{"compound": "silver cadmium gallium selenide AgCd2GaSe4", "space_group": "I-42m", "system": "(100) face, 12.0 Å thick film", "method": "PBEsol", "valence band maximum below the vacuum level [eV]": 5.9}